Calculated properties

r2SCAN+rVV10 predicts that MnPt2Se6 (C2/m) has a largest atomic magnetic moment of 3.27 Bohr magnetons, a μ_0M_s of 0.00 T and an energy change from FM to the most stable non-FM ordering of -3 meV per magnetic atom. r2SCAN meta-GGA gives Mo8Cr (I4/mmm) an elongation of the Wulff shape of 1, a Wulff shape flatness of 1.02, an average surface energy γ_avg of the Wulff particle of 3.05 J m-2 and a formation energy at a particle size of 5 nm of 0.430 eV per atom. r2SCAN meta-GGA predicts that Pb8In15AlO40 (Cm) has a volume per atom of 14.8 A^3/atom. r2SCAN+rVV10 predicts that the (301) Bi2SeS2 surface (Pnma) has an E_surf of 0.33 J m-2. r2SCAN+rVV10 gives YAsTe3 (P21/m) a magnetic moment per atom of 0.00 Bohr magnetons per atom. r2SCAN meta-GGA predicts that the (10-11) surface of TiMn2 (P63/mmc) has an E_surf of 2.44 J m-2. r2SCAN meta-GGA predicts that CrHf4N5 (R-3m) has a largest atomic magnetic moment of 2.19 Bohr magnetons, a μ_0M_s of 0.25 T, an absolute spin polarisation at the Fermi level of 16 % and an energy change from FM to the most stable non-FM ordering of 4 meV per magnetic atom. r2SCAN+D4 predicts that the (0001) LiZr3Te6 surface (P-3m1) has an E_surf of 0.14 J m-2. r2SCAN meta-GGA gives CrO (P42/mmc) a magnetic moment per atom of 0.00 Bohr magnetons per atom. DFT-LDA predicts that the (10-10) surface of Y3GeN2 (P63/mmc) has a work function of 2.90 eV. r2SCAN meta-GGA gives the (101) SrPdCd4 surface (Pmma) an E_surf of 0.79 J m-2. r2SCAN+rVV10 gives NaGe2N3 (Cmc21) a bulk modulus K of 155 GPa. HSE06 hybrid DFT gives NiMnF6 (R-3) a computed electronic band gap of 3.76 eV. r2SCAN with the RPA's correction gives a neutral O-site vacancy in RbScW2O8 (P-3m1) a RPA-corrected oxygen vacancy formation energy of 4.77 eV. r2SCAN meta-GGA predicts that ZrTaC2 (R-3m) has a volumetric mass density of 10.26 g cm⁻³, a formation energy with respect to competing phases of -18 meV per atom, an E_coh per atom of 8.12 eV per atom and a density of states at the Fermi energy of 0.27 per eV per atom. r2SCAN meta-GGA gives Sr3Ga3Ge2NbO14 (P321) a magnetic moment per atom of 0.00 Bohr magnetons per atom. r2SCAN meta-GGA predicts that a dilute Mg impurity in YTa2N4 (Cmcm) has a dissolution energy of magnesium of -1.56 eV, an enthalpy of solution of Mg at saturation of -0.13 eV and a Mg impurity relaxation volume Ω_rel of 0.3 Å3. r2SCAN+rVV10 predicts that SnNbS2 (P63/mmc) has an E_f of -1.01 eV per atom. the study of doping limits (r2SCAN, against HSE06's band edges) predicts that Ag2In2GeS6 (Cc) has a depth of the n-type pinning level below the bottom of the conduction band of 0.18 eV, an EF − EV at the p-type doping limit of 0.70 eV and a larger of the n-type and p-type doping limits of 0.70 eV. r2SCAN+rVV10 gives LiGeSbTe3 (P3m1) a bulk modulus K of 37 GPa. HSE06, of the electrons alone, at long wavelengths predicts that SrNb2O4 (Pbcm) has a Δn of 1.090 and an index of refraction (n) of 2.757. the study of doping limits (r2SCAN+rVV10, against HSE06's band edges) predicts that Mg2TeSe (R3m) has a depth of the n-type pinning level below the bottom of the conduction band of -0.60 eV, an EF − EV at the p-type doping limit of 0.13 eV and a larger of the n-type and p-type doping limits of 0.13 eV. r2SCAN+U gives the (100) surface of Tl2Mn3F8 (Cmmm) an E_surf of 0.40 J m-2. HSE06 hybrid DFT gives HfGeTe3 (Pnma) a magnetic moment per atom of 0.00 Bohr magnetons per atom. r2SCAN meta-GGA predicts that the (010) surface of CuRhTe4 (P21/c) has an E_surf of 0.41 J m-2. HSE06 hybrid DFT gives SrAl2SiO3N2 (P212121) a computed electronic band gap of 5.26 eV. r2SCAN meta-GGA predicts that the (041) Ti2Zn2In surface (Cmmm) has a work function of 4.18 eV. r2SCAN meta-GGA gives the (015) surface of NdMg2Ga4 (Immm) a work function of 3.87 eV. the study of adsorption in HSE06 (starting from r2SCAN's structures) predicts that the (100) Pd6Se surface (Pnma) (remark: on one of two sides that nearly tie) has a CH3 adsorption energy (HSE06) of 0.64 eV and a HSE06 adsorption energy of C relative to that of CH3 of 0.38 eV. r2SCAN+rVV10 predicts that the (041) KLuZnTe3 surface (Cmcm) has an E_surf of 0.40 J m-2. r2SCAN meta-GGA gives Mg2Co5B4 (Pbam) an E_f of -0.19 eV per atom. r2SCAN+rVV10 gives the (101) TiNiSi-type LaPtSn surface an E_surf of 1.09 J m-2.